{"compound": "bare monoclinic HfO2(001)", "system": "C atom (in C6H15O3Si; bonded to 3 H and C; one of 3 alike) of reacted Si(OEt)4 (split into C6H15O3Si (on Hf and O) and C2H5O (on Hf)), coverage 0.95 per nm²", "method": "r2SCAN ΔSCF on r2SCAN+rVV10 geometries", "remark": "its lab check passed, but had no case like this; the surface is metastable, as it has a lower form; other products may be lower", "BE(C 1s) relative to E_vac of the surface prior to adsorption (single-line experimental calibration) [eV]": 291.08}
{"compound": "β-Si3N4(0001) slab terminated by 6.0 NH2 and 6.0 NH per square nanometer of surface", "system": "C atom (in a molecule with no bond to the surface; bonded to H, C and 2 Co) of intact adsorbed dicobalt hexacarbonyl tert-butylacetylene, surface coverage 0.67 nm⁻²", "method": "PBEsol ΔSCF on r2SCAN+rVV10 geometries", "remark": "its lab check passed, but had no case like this; less sure, as electrons probably drifted into a level that the hole pulls down", "BE(C 1s) relative to E_vac of the surface prior to adsorption (single-line experimental calibration) [eV]": 289.18}